DFT results

Compound	Space group	Theory	States at Fermi level with spin-orbit coupling [per eV per atom]
Pd₃Pt₄Au₂	P3m1, no. 156	r2SCAN meta-GGA	1.24